First-principles data

Al1 Mg1 Pd1 in Imma, (100) slab by r²SCAN → workfunction 4.2 eV